At the HISS level, nitrogen substituting for oxygen in amorphous InGaZnO4 with a low density of 4.75 g/cm³ (on O site, pre-defect bond distances to Ga/In/In = 1.82/2.15/2.16 Å) (remark: a learned potential made the glass; not checked against measurements, and a related check on crystals missed; one site in one model) shows an incorporation energy of ½N2 into the O vacancy (initial charge 0, final charge -1, Fermi energy at the CBM, negative if exothermic) of -0.34 eV and an incorporation energy of ½N2 into the O vacancy (initial charge +2, final charge -1, Fermi energy at the CBM, negative if exothermic) of -1.56 eV.